According to HSEsol, phosphorus on the nitrogen site (site 2 of 2) in Zr₈Al₄CN₃ (P3̄m1, trigonal) (sublattice concentration 1/9) has an electronic DOS in a window of about ±0.4 eV centered on the Fermi energy of 0.291 states/eV per atom.
According to r2SCAN, Fe₆CoGe (C2/m, monoclinic) has an electronic DOS in a window of about ±0.4 eV centered on the Fermi energy of 0.496 states/eV per atom, a spin polarisation of the electronic states near the Fermi level of -31.42 % and a maximum local spin moment of 2.947 μ_B.